DFT results

cubic Ni₃Si (Pm3̄m), helium interstitial, lowest-energy site, He coordinated by 3 Ni and 1 Si
functional: r²SCAN
nearest He–Ni separation: 1.68 Å
nearest He–Si separation: 2.14 Å
d(He–nearest ideal Ni site): 1.44 Å